Simulation summary

At the r2SCAN level, Cr1 Cu2 Ga1 O4 [C2/m, monoclinic] shows a largest on-site spin moment of 2.557 Bohr magnetons.
According to r2SCAN+D3(BJ)-ATM, Al1 Ga1 Pd1 [I4mm, tetragonal] has an average volume per atom of 15 Å3/atom.